LuGeSe3 (P2_1/c)
functional: r2SCAN+D4
magnetic moment: 0.00 μB/atom

MnGeO4 (P42/m)
functional: r²SCAN
magnetic moment: 0.00 μB/atom

TiMo3Co3NiSi4 (Pm)
functional: r²SCAN
remark: the magnetic order is undecided
magnetic moment: 0.03 μB/atom

Hf2GaSnB2 (Imm2)
functional: r²SCAN
magnetic moment: 0.00 μB/atom

Cu2CdGe3S8 (P2)
functional: r²SCAN
magnetic moment: 0.00 μB/atom

Cs2GaTaSe4S (C2/m)
functional: r2SCAN+rVV10
magnetic moment: 0.00 μB/atom

AgAuAl2O4 (P2/m)
functional: r²SCAN
magnetic moment: 0.00 μB/atom

Ba2La2Sb3 (I2_13)
functional: r2SCAN+rVV10
magnetic moment: 0.13 μB/atom

Tl2MoO4 (C2)
functional: r²SCAN
magnetic moment: 0.00 μB/atom

MgBeSi2P4 (Pc)
functional: HSEsol
magnetic moment: 0.00 μB/atom

Li3Zn14Ni13Si2O32 (C2/m)
functional: r2SCAN+U
magnetic moment: 0.00 μB/atom

BaInI3 (P6_3/m)
functional: r²SCAN
magnetic moment: 0.00 μB/atom